{"compound": "orthorhombic HBO2 (metaboric acid)", "space_group": "#33", "system": "(100) surface plane", "method": "r²SCAN", "E_surf [J/m²]": 0.27}
{"compound": "Ga4Al2P4S3", "space_group": "Cmc21", "system": "(310) surface", "method": "r²SCAN", "E_surf [J/m²]": 0.64}
{"compound": "β-tantalum oxynitride", "space_group": "#14", "system": "(11-1) surface plane", "method": "r²SCAN", "E_surf [J/m²]": 1.44}
{"compound": "rhombohedral Pb6TeO12", "space_group": "#146", "system": "(21-31) surface plane", "method": "r²SCAN", "E_surf [J/m²]": 0.56}
{"compound": "orthorhombic HfGeSe3", "space_group": "#62", "system": "(103) surface plane", "method": "r2SCAN+rVV10", "E_surf [J/m²]": 0.21}
{"compound": "monoclinic InSb3O6", "space_group": "#5", "system": "(100) surface plane", "method": "r2SCAN+rVV10", "remark": "perhaps lowered by a distortion", "E_surf [J/m²]": 0.78}
{"compound": "trigonal Ge3Te2Se", "space_group": "#156", "system": "(01-13) surface plane", "method": "r2SCAN+rVV10", "E_surf [J/m²]": 0.38}
{"compound": "trigonal Al3PtCo2", "space_group": "#164", "system": "(11-20) surface plane", "method": "r²SCAN", "E_surf [J/m²]": 1.84}
{"compound": "cubic InTa6Sb", "space_group": "#200", "system": "(111) surface plane", "method": "r²SCAN", "E_surf [J/m²]": 2.06}
{"compound": "orthorhombic Au3Cs2", "space_group": "#71", "system": "(001) surface plane", "method": "r²SCAN", "E_surf [J/m²]": 0.16}
{"compound": "monoclinic GeSiH3", "space_group": "#12", "system": "(40-1) surface plane", "method": "r2SCAN+rVV10", "E_surf [J/m²]": 0.12}
{"compound": "monoclinic NbTi2GaScSbO12", "space_group": "#8", "system": "(010) surface plane", "method": "r²SCAN", "E_surf [J/m²]": 0.89}
{"compound": "CaMnB4", "space_group": "Pbam", "system": "(021) surface", "method": "r²SCAN", "E_surf [J/m²]": 2.10}
{"compound": "trigonal ZrBaSb2O6", "space_group": "#164", "system": "(10-10) surface plane", "method": "r²SCAN", "E_surf [J/m²]": 0.26}
{"compound": "Pt2SnO6", "space_group": "P2/m", "system": "(101) surface", "method": "r²SCAN", "E_surf [J/m²]": 0.42}
{"compound": "orthorhombic Ti7ScNaO16", "space_group": "#25", "system": "(001) surface plane", "method": "r²SCAN", "remark": "may be polar", "E_surf [J/m²]": 0.45}